First-principles data

monoclinic P21/c HfO2 with 3.12% Ca substitution on the cation sublattice and, on the O sublattice, 1.56% charge-compensating plus 3.12% uncompensated vacancies, no applied stress, one SQS realization with cell contents Hf31CaO61
functional: r2SCAN+rVV10
mean Bader net atomic charge on calcium: 1.48 e
mean Bader net atomic charge on hafnium: 2.64 e
mean Bader net atomic charge on oxygen: -1.37 e